When PbSnZnS3 (space group I4mm, tetragonal) is calculated with r²SCAN+SOC (remark: doubtful: the gap is so narrow that the bands may be crossed or inverted), the calculated minimum direct energy gap is 1.017 eV.

When ordered ScAgCuIn0.5Ga0.5 (space group P-4m2, tetragonal) is calculated with HSE06 hybrid DFT, the density of states within about 0.2 eV of the Fermi energy is 0.280 states/eV per atom, the single-crystal elastic constant C11 is 166.1 GPa, the single-crystal elastic constant C12 is 39.32 GPa, the single-crystal elastic constant C13 is 85.37 GPa, the single-crystal elastic constant C33 is 122.6 GPa and the single-crystal elastic constant C44 is 60.88 GPa.

We ran PET-OMat-S (machine-learned potential) on UNi2P2O10 (space group P-1, triclinic) and found that its wavenumber of the lowest-lying optical phonon at the Brillouin zone centre (negative if imaginary) is 99.89 cm⁻¹.

We ran EAM (force field) on Pt3Pd5 (space group I-4m2) and found that its wavenumber of the lowest-lying optical phonon at the Brillouin zone centre (negative if imaginary) is 84.33 cm⁻¹.

When Ba2YZrO6 (space group C2/m, monoclinic) (+1.5% biaxial strain in the (010) plane) is calculated with SCAN, the density of states within about 0.2 eV of the Fermi energy is 0.997 states/eV per atom.

We ran DFT (PBEsol) on Sc2CoAs (space group Amm2, orthorhombic) (remark: without LO-TO splitting) and found that its ω_max(Γ) is 268 cm⁻¹.

When LiVS2 (space group C2/m, monoclinic) is calculated with LAK, the density of states within about 0.4 eV of the Fermi energy is 0.346 states/eV per atom and the maximum local spin moment is 1.656 μB.

When CO2 (space group P42/mnm, tetragonal) (at 0.5 GPa) is calculated with r²SCAN+rVV10, the calculated band gap Eg is 7.18 eV.

We ran PET-OMat-S (machine-learned potential) on Cr2Mn3Al (space group P4/mmm, tetragonal) and found that its mean atomic volume is 11.5 Å3/atom.

We ran PBEsol+DMFT on Mn5ZnGa4 (space group P4/mmm, tetragonal) (+2.4% biaxial strain in the (001) plane) and found that its calculated band gap Eg is 0.00 eV.

When Sc2GeTe (space group I-42d, tetragonal) is calculated with r2SCAN meta-GGA, the mean atomic volume is 32.0 Å3/atom.

We ran GFN1-xTB (tight binding) on ordered Hf0.2Ti0.8C (space group R-3m, rhombohedral) (+3% uniaxial strain along [11-20]) and found that its mean atomic volume is 10.4 Å3/atom.

When ordered Cd0.75Hg0.25S (space group R3m, rhombohedral) (+3% biaxial strain in the (11-20) plane) is calculated with r2SCAN meta-GGA, the c-axis lattice parameter is 42.03 Å, the ρ_calc is 5.238 g/cm^3, the mean NN distance is 2.573 Å, the min. Hg–1NN distance is 2.585 Å, the distance from mercury to the furthest atom in its first coordination sphere is 2.598 Å and the out-of-plane strain normal to (11-20) is -2.940 %.

We ran r²SCAN-L on IrCoNi2Si8 (space group R-3m, rhombohedral) (at 6 GPa) and found that its calculated band gap Eg is 0.00 eV.

When In4NPAs2 (space group P3m1, trigonal) (at 1 GPa) is calculated with r2SCAN meta-GGA, the volume strain εV is -1.396 %.

We ran r2SCAN meta-GGA on SrAuS2 (space group R-3m, rhombohedral) and found that its density of states within about 0.2 eV of the Fermi energy is 1.310 states/eV per atom, its ⟨vF⟩ is 1.665 10⁵ m/s, its single-crystal elastic constant C11 is 32.28 GPa, its single-crystal elastic constant C12 is 22.16 GPa, its single-crystal elastic constant C13 is 34.23 GPa and its single-crystal elastic constant C33 is 64.41 GPa.